Q: What does r2SCAN+rVV10 on r2SCAN geometries give for brittle cleavage parallel to the (100) crystallographic plane of barium fluoride BaF2 (Fm-3m) (CaF2-type lattice, split-layer cleavage with F outermost on each face) (remark: not checked against measurements)?
A: The Griffith work of fracture after relaxation in a 1×1 in-plane cell (both fracture surfaces together) is 1.671 J m⁻².

Task: estimate the PBEsol on rescaled r2SCAN geometries result for brittle cleavage parallel to the (10-14) crystallographic plane of aluminum nitride AlN (P63mc) (wurtzite, cleaved between planes 0.38 Å apart, Al-terminated on both faces) (remark: not checked against measurements; may be of another magnetic state; the clean faces are a reconstruction, which may need heat to form; may depend on the slab's thickness).
Answer: Griffith work of fracture after relaxation in a 1×1 in-plane cell (both fracture surfaces together) 5.80 J m⁻²

Q: What does DFT (r2SCAN) give for brittle cleavage parallel to the (10-11) crystallographic plane of lithium niobium oxide LiNbO3 (R3c) (LiNbO3 structure type, corrugated cleavage plane, 0.60 Å interlock, both surfaces O-terminated) (remark: not checked against measurements; may depend on the slab's thickness; the slab may have begun to change phase, so it may depend on the thickness)?
A: The Griffith work of fracture after relaxation in a 1×1 in-plane cell (both fracture surfaces together) is 2.64 J m⁻².

Q: What does PBEsol on rescaled r2SCAN geometries give for cleavage on the (111) plane of BP (F-43m) (cut between atomic planes 1.96 Å apart, with B outermost on one side and P on the other) (remark: not checked against measurements; may depend on the slab's thickness)?
A: The Griffith work of fracture after relaxation in a 1×1 in-plane cell (both fracture surfaces together) is 5.18 J m⁻² and the sum of the unrelaxed surface energies of the two cleavage faces (γ1 + γ2) is 5.84 J m⁻².

Task: estimate the RPBE on rescaled r2SCAN geometries result for cleavage on the (101) plane of PdSi (Pnma) (MnP-type structure, axes b < a < c, cut between atomic planes 0.85 Å apart, with Si outermost on both sides) (remark: not checked against measurements).
Answer: Griffith work of fracture after relaxation in a 1×1 in-plane cell (both fracture surfaces together) 2.05 J m⁻², sum of the unrelaxed surface energies of the two cleavage faces (γ1 + γ2) 2.58 J m⁻² and σ_max of the rigid traction–separation curve (estimated at the r²SCAN peak position) 21.2 GPa

Task: estimate the r2SCAN+rVV10 on r2SCAN geometries result for brittle cleavage parallel to the (211) crystallographic plane of CoAl intermetallic (Pm-3m) (interlayer spacing 1.15 Å at the cut, mixed Co/Al termination on both faces) (remark: not checked against measurements).
Answer: Griffith work of fracture after relaxation in a 1×1 in-plane cell (both fracture surfaces together) 6.32 J m⁻²

Task: estimate the PBEsol on rescaled r2SCAN geometries result for brittle cleavage parallel to the (0001) crystallographic plane of Zr (P63/mmc) (cleaved between atomic layers spaced 2.58 Å apart) (remark: not checked against measurements; may be of another magnetic state).
Answer: Griffith work of fracture after relaxation in a 1×1 in-plane cell (both fracture surfaces together) 3.54 J m⁻², sum of the unrelaxed surface energies of the two cleavage faces (γ1 + γ2) 3.71 J m⁻² and σ_max of the rigid traction–separation curve (estimated at the r²SCAN peak position) 18.3 GPa

Q: What does DFT (r2SCAN) give for brittle cleavage parallel to the (110) crystallographic plane of zinc telluride ZnTe (F-43m) (interlayer spacing 2.16 Å at the cut, mixed Zn/Te termination on both faces) (remark: not checked against measurements)?
A: The Griffith work of fracture after relaxation in a 1×1 in-plane cell (both fracture surfaces together) is 0.644 J m⁻², the sum of the unrelaxed surface energies of the two cleavage faces (γ1 + γ2) is 1.279 J m⁻², the critical cleavage stress σc for rigid separation is 8.78 GPa, the opening δ at σ_max is 0.6 Å and the unrelaxed cleavage energy per broken bond is 1.06 eV.

Q: What does r2SCAN+rVV10 on r2SCAN geometries give for cleavage on the (100) plane of ZrSi2 (Cmcm) (C49 structure, axes c < a < b, a cut that shares one atomic plane's atoms between the two sides, with 1 Zr and 1 Si per cell outermost on one side and 1 Zr and 3 Si per cell on the other) (remark: not checked against measurements; r2SCAN probably overstates the clean faces' magnetism)?
A: The Griffith work of fracture after relaxation in a 1×1 in-plane cell (both fracture surfaces together) is 4.18 J m⁻².

Q: What does PBEsol on rescaled r2SCAN geometries give for brittle cleavage parallel to the (01-11) crystallographic plane of SiO2 (P3121) (α-quartz structure, with a stepped cut in a cell of 7.31 × 9.83 Å at 110°) (remark: not checked against measurements; the slab may have begun to change phase, so it may depend on the thickness; the clean faces are a reconstruction, which may need heat to form; may depend on the slab's thickness; the indices depend on the axes' setting, which may be turned 180° about c from the usual one)?
A: The relaxed cleavage energy (sum over both faces, most stable structure found in r2SCAN) is 1.996 J m⁻².

Q: What does DFT (r2SCAN) give for cleavage fracture on a (111) plane decorated with Bi_Cu substitutional defects in Cu (Fm-3m) (Bi coverage 6.03 atoms nm⁻² or 1 per 3 primitive 1×1 cells, no net cell charge, cleavage through a 2.06 Å interlayer gap) (remark: not checked against measurements; the guests by themselves already part the crystal)?
A: The ideal work of separation to form two relaxed surfaces is 1.005 J m⁻².

Q: What does DFT (r2SCAN) give for cleavage fracture on a (111) plane decorated with Sn_Ir substitutional defects in Ir (Fm-3m) (Sn coverage 3.91 atoms nm⁻² or 1 per 4 primitive 1×1 cells, no net cell charge, cleavage through a 2.22 Å interlayer gap) (remark: not checked against measurements)?
A: The ideal work of separation to form two relaxed surfaces is 3.93 J m⁻².